Calculated properties

Calculations on *CHCHCHCHCH → *CHCHCHCHC + *H over Ru(101̄1) with rev-vdW-DF2 (remark: this method missed its lab check) yield an activation barrier from the adsorbed reactant of 0.24 eV.

With r²SCAN+rVV10//rev-vdW-DF2, we obtain for the reaction Al(C2H5)(acac)* → Al(acac)* + C2H5* on Al/Rh-terminated RhAl(110) (acac: acetylacetonate) (remark: the same calculation in rev-vdW-DF2 missed its lab check) an activation barrier from the adsorbed reactant of 0.91 eV.

Calculations on I atom transfer from adsorbed SiBr₃I to the Si-terminated C54-TiSi₂(111) surface, leaving SiBr₃* with optB88-vdW//rev-vdW-DF2 (remark: the same calculation in rev-vdW-DF2 missed its lab check) yield an activation barrier from the adsorbed reactant of 0.17 eV and an energy of the transition state relative to the gas-phase reactant of -0.46 eV.

Calculations on the reaction SiHCl2* → SiCl2* + H* on Ir(111) with rev-vdW-DF2 (remark: this method missed its lab check; the saddle is mainly another motion than the bond's breaking) yield an activation barrier from the adsorbed reactant of 0.10 eV.